Simulation summary

Task: estimate the SCAN+rVV10 result for AuPd2Sn (No. 123).
Answer: density of states within about 0.2 eV of the Fermi level 0.625 states/eV per atom

Q: What does PBEsol give for Hf4N4W (No. 87) ((100) in-plane biaxial strain of +3.6%)?
A: The density of states within about 0.2 eV of the Fermi level is 0.213 states/eV per atom, the energy relative to the unstrained cell is 48.80 meV/atom and the mean in-plane stress, positive in tension is 16.84 GPa.

Task: estimate the BLYP result for Bi5S4Si (No. 87).
Answer: density of states within about 0.2 eV of the Fermi level 0.683 states/eV per atom

Task: estimate the PBEsol result for V2NbGa2 (P4/mbm).
Answer: density of states within about 0.2 eV of the Fermi level 0.519 states/eV per atom

Q: What does vdW-DF2 give for Ge4Pt3Zr (No. 6)?
A: The density of states within about 0.2 eV of the Fermi level is 0.542 states/eV per atom.

Q: What does PBEsol give for Ga2LaLuNi4 (No. 187)?
A: The density of states within about 0.2 eV of the Fermi level is 0.582 states/eV per atom, the shear modulus (Hill average) is 39.10 GPa, the Young's modulus (Hill average) is 103.7 GPa, the elastic constant C11 is 193.8 GPa, the elastic constant C12 is 95.52 GPa and the elastic constant C13 is 58.73 GPa.

Task: estimate the v2-sregTM result for Al3Co3Nb2 (No. 99) (uniaxial strain ε = +1.5% along [110]).
Answer: density of states within about 0.2 eV of the Fermi level 0.705 states/eV per atom

Task: estimate the r²SCAN result for CoPt7Si2 (I4/mmm).
Answer: density of states within about 0.2 eV of the Fermi level 0.624 states/eV per atom, spin polarisation near the Fermi level -41.34 % and largest spin moment on one atom 2.356 μB

Q: What does vdW-DF-C09 give for PtSnMoS6 (P3m1) (on the lattice of PtSnMoSe6)?
A: The density of states within about 0.2 eV of the Fermi level is 0.337 states/eV per atom.

Q: What does r2SCAN+SOC give for Ti3Mo2Al (P4/mmm) (at 8 GPa)?
A: The density of states within about 0.2 eV of the Fermi level is 0.946 states/eV per atom.

Q: What does r²SCAN give for Ce2O3 (No. 164) ((11-20) in-plane biaxial strain of -1.5%)?
A: The density of states within about 0.2 eV of the Fermi level is 1.273 states/eV per atom, the spin polarisation near the Fermi level is 99.93 % and the largest spin moment on one atom is 0.926 μB.

Q: What does rev-vdW-DF2 give for AgSb2Se4 (No. 166) (keeping the AgSb2Te4 lattice)?
A: The density of states within about 0.2 eV of the Fermi level is 0.505 states/eV per atom.